hydroxylated anatase TiO$_{2}$ (001) facet with 4.7 singly coordinated OH groups per nm², Si atom (bonded to 3 H and N, and to O of the surface) of intact adsorbed trisilylamine, coverage 0.78 per nm² by r2SCAN ΔSCF on r2SCAN+rVV10 geometries (remark: not checked against measurements; the real surface's full reconstruction is left out) => core-level Si 2p3/2 binding-energy shift (relative to Si bonded to 3 H and N in gaseous SiH3(NSi2H6)) -0.55 eV, initial-state part of the Si 2p3/2 shift (relative to Si bonded to 3 H and N in gaseous SiH3(NSi2H6)) 1.02 eV, final-state (screening) part of the Si 2p3/2 shift (relative to Si bonded to 3 H and N in gaseous SiH3(NSi2H6)) -1.57 eV
HfO$_{2}$($\bar{1}$11) (monoclinic, hydroxylated, 2.3 terminal OH nm⁻² + 2.3 bridging OH nm⁻²), Si atom (bonded to 2 H, and to O and Hf of the surface) of intact adsorbed SiH2, coverage 0.76 per nm² by HSE06 ΔSCF on r2SCAN+rVV10 geometries (remark: not checked against measurements) => core-level Si 2p3/2 binding-energy shift (relative to Si bonded to 2 H in gaseous SiH2) -3.32 eV
(0001)-oriented β-Si$_{3}$N$_{4}$ with surface concentrations of 6.0 × 10¹⁴ NH$_{2}$/cm² and 6.0 × 10¹⁴ NH/cm², Si atom (in C4H12N2Si; bonded to H and 2 N, and to N of the surface) of the adsorbed product of the step N-SiH(NMe2)2* + H → N-SiH(NMe2)(NMeCH2)* + H2 (earlier: SiH(NMe2)3 binds at N-H and loses NMe2 as HNMe2), coverage 0.67 per nm² by r2SCAN ΔSCF on r2SCAN+rVV10 geometries (remark: not checked against measurements; the product may have lower forms) => core-level Si 2p3/2 binding-energy shift (relative to Si bonded to H and 3 N in gaseous SiH(NMe2)3) -1.02 eV, initial-state part of the Si 2p3/2 shift (relative to Si bonded to H and 3 N in gaseous SiH(NMe2)3) -0.06 eV, final-state (screening) part of the Si 2p3/2 shift (relative to Si bonded to H and 3 N in gaseous SiH(NMe2)3) -0.96 eV
clean Mo(110), Si atom (bonded to 2 H and 2 N, and to 4 Mo of the surface) of intact adsorbed SiH2(NHtBu)2, coverage 0.65 per nm² by r2SCAN ΔSCF on r2SCAN+rVV10 geometries (remark: not checked against measurements; at best metastable, as a reacted form is lower) => core-level Si 2p3/2 binding-energy shift (relative to Si bonded to 2 H and 2 N in gaseous SiH2(NHtBu)2, after adding the adsorbate-free surface's work function) -0.82 eV, initial-state part of the Si 2p3/2 shift (relative to Si bonded to 2 H and 2 N in gaseous SiH2(NHtBu)2, after adding the adsorbate-free surface's work function) 2.08 eV, final-state (screening) part of the Si 2p3/2 shift (relative to Si bonded to 2 H and 2 N in gaseous SiH2(NHtBu)2, after adding the adsorbate-free surface's work function) -2.90 eV
clean Cu(110), Si atom (in ClH2Si; bonded to 2 H and Cl, and to 5 Cu of the surface) of the adsorbed product of the step SiH2Cl2 → SiH2Cl* + Cl*, coverage 0.93 per nm² by RPBE ΔSCF on r2SCAN+rVV10 geometries (remark: not checked against measurements; the product may have lower forms) => core-level Si 2p3/2 binding-energy shift (relative to Si bonded to 2 H and 2 Cl in gaseous SiH2Cl2, after adding the adsorbate-free surface's work function) -3.75 eV
OH-terminated α-cristobalite SiO$_{2}$(101) bearing 4.9 single Si–OH groups per square nanometer, Si atom (in C6H15O6Si; bonded to 3 O, and to O of the surface) of the adsorbed product of the step O-Si(OEt)3* + O3 → O-Si(OEt)2(OCHMe-OOOH)* (earlier: Si(OEt)4 binds at O-H and loses OEt as EtOH), coverage 0.61 per nm² by PBEsol ΔSCF on r2SCAN+rVV10 geometries (remark: not checked against measurements; the product may have lower forms) => core-level Si 2p3/2 binding-energy shift (relative to Si bonded to 4 O in gaseous Si(OEt)4) 1.12 eV
clean TiN(100), Si atom (bonded to 3 O and C, and to N of the surface) of intact adsorbed Si(nPr)(OMe)3, coverage 0.56 per nm² by PBEsol ΔSCF on r2SCAN+rVV10 geometries (remark: not checked against measurements; the hole is probably overscreened in this small cell) => core-level Si 2p3/2 binding-energy shift (relative to Si bonded to 3 O and C in gaseous Si(nPr)(OMe)3, after adding the adsorbate-free surface's work function) -1.71 eV
hydroxylated monoclinic ZrO2(-111), with 4.5 bridging OH per nm², Si atom (bonded to 2 H and 2 N, and to O of the surface) of intact adsorbed SiH2(NHtBu)2, coverage 0.75 per nm² by HSE06 ΔSCF on r2SCAN+rVV10 geometries (remark: not checked against measurements; a bond of the surface opens) => core-level Si 2p3/2 binding-energy shift (relative to Si bonded to 2 H and 2 N in gaseous SiH2(NHtBu)2) -0.34 eV
Si0.5Ge0.5(100)-(2×1), with one Cl on each dimer atom, Si atom (in C6H16NSi; bonded to 2 H and N, and to Cl of the surface) of reacted SiH3(NiPr2) (split into C6H16ClNSi (with Cl from the slab, with no bond to the surface) and H (on Ge)), coverage 0.82 per nm² by PBEsol ΔSCF on r2SCAN+rVV10 geometries (remark: not checked against measurements; one random arrangement of the alloy; other products may be lower) => core-level Si 2p3/2 binding-energy shift (relative to Si bonded to 3 H and N in gaseous SiH3(NiPr2)) -0.13 eV
(0001) face of wurtzite-structure ZnO after hydroxylation, carrying 5.6 OH bridges per nm², Si atom (in Cl2HSi; bonded to H and 2 Cl, and to O of the surface) of reacted SiHCl3 (split into Cl2HSi (on O) and Cl (on Zn)), coverage 0.92 per nm² by PBEsol ΔSCF on r2SCAN+rVV10 geometries (remark: not checked against measurements; the slab has an unscreened polarization field; other products may be lower) => core-level Si 2p3/2 binding-energy shift (relative to Si bonded to H and 3 Cl in gaseous SiHCl3) -3.78 eV
Si(100)-(2×1), with one OH and one H on each dimer, and every OH on the same side of the row, Si atom (in Cl2Si; bonded to 2 Cl, and to O and Si of the surface) of reacted SiCl2 (turned into Cl2HOSi (with OH from the slab, on Si)), coverage 0.85 per nm² by HSE06 ΔSCF on r2SCAN+rVV10 geometries (remark: not checked against measurements; the surface is metastable, as it has a lower form; other products may be lower) => core-level Si 2p3/2 binding-energy shift (relative to Si bonded to 2 Cl in gaseous SiCl2) -2.82 eV